Simulation summary

α-Al2O3 (R-3c), Cl on O's site next to Y on Al's site, charge 0, spin 1/2, about C1 symmetry, nucleus: O with 3 Al at 1.79 to 1.90 Å and 1 Y at 2.09 Å, 2.09 Å from the atom with the most spin by r2SCAN on HSE06 geometries (remark: this charge is never the stable one) → quadrupole coupling eQVzz/h of ¹⁷O 3.20 MHz, net spin on the atom (in its Voronoi cell) 0.045 electrons
baddeleyite-type hafnium dioxide, complex of tin replacing hafnium and lithium at an interstitial site, charge 0, spin 1/2, about C1 symmetry, nucleus: O with 2 Hf at 2.03 to 2.13 Å, 1 Sn at 2.14 Å and 1 Li at 2.22 Å, 2.14 Å from the atom with the most spin by HSE06 (remark: this charge is never the stable one; the sign means little, as η is near 1) → quadrupole coupling eQVzz/h of ¹⁷O 1.91 MHz, field-gradient asymmetry η 0.96
monoclinic zirconium oxide, complex of silicon replacing zirconium and hydrogen at an interstitial site, charge 0, spin 1/2, about C1 symmetry, nucleus: O with 3 Zr at 2.10 to 2.20 Å, 2.63 Å from the atom with the most spin by r2SCAN on HSE06 geometries (remark: this charge is never the stable one) → quadrupole coupling eQVzz/h of ¹⁷O 0.88 MHz, net spin on the atom (in its Voronoi cell) 0.033 electrons
hafnon (hafnium orthosilicate), germanium replacing hafnium, charge +1, spin 1/2, about C1 symmetry, nucleus: O with 1 Si at 1.57 Å and 1 Hf at 2.08 Å, 2.56 Å from the atom with the most spin by HSE06 (remark: the sign means little, as η is near 1) → quadrupole coupling eQVzz/h of ¹⁷O -3.19 MHz, field-gradient asymmetry η 0.96
quartz (silicon dioxide) (No. 154), complex of arsenic replacing silicon and gallium replacing silicon, charge +1, spin 1/2, about C1 symmetry, nucleus: O with 2 Si at 1.59 to 1.64 Å, 2.54 Å from the atom with the most spin by r2SCAN on HSE06 geometries (remark: HSE06, which gave the structure, may spread the hole too far) → quadrupole coupling eQVzz/h of ¹⁷O -4.74 MHz, net spin on the atom (in its Voronoi cell) 0.072 electrons